Computed values

## ordered In$_{0.5}$Ga$_{0.5}$Se (P-6m2), temperature: 300
r2SCAN+rVV10 results
lattice thermal conductivity along the most conductive direction at room temperature (dispersion-corrected r2SCAN): 13.4 W/m-K
r2SCAN-BTE orientationally averaged lattice thermal conductivity at room temperature in the isotopically pure limit: 9.52 W/m-K
relative weight of four-phonon processes in the scattering of heat-conducting phonons at room temperature (r2SCAN Boltzmann transport): 11.8 %
mean free path above which phonons carry half of the heat at room temperature (Boltzmann transport, r²SCAN): 80.0 nm
BTE-calculated LTC along the a axis at room temperature using r2SCAN: 13.45 W/m-K
b-axis lattice thermal conductivity at room temperature from the Boltzmann transport equation with r2SCAN: 13.45 W/m-K